Ti diffusion along the Σ11 (113)[1-10] symmetric tilt grain boundary in fcc Ir by PBEsol (remark: the same calculation in r2SCAN missed its lab check) -> relative energy of substitutional Ti, referenced to the most stable Ti state there 0.00 eV, energy of the Ti_Ir–V_Ir pair relative to the most stable Ti state there 1.48 eV
Ti diffusion along the Σ11 (113)[1-10] symmetric tilt grain boundary in bcc Mo by RPBE (remark: the same calculation in r2SCAN missed its lab check) -> relative energy of substitutional Ti, referenced to the most stable Ti state there 0.00 eV, interstitial or interstitialcy Ti defect energy, with the most stable Ti state there as zero 1.27 eV